With DFT-r2SCAN, we obtain for Sc3Hf2Si4 in P41212 a formation energy of -0.82 eV/atom.
Calculations on tetragonal La2Pd4BiSb3 in #115 with DFT-r2SCAN yield a formation energy of -0.90 eV/atom.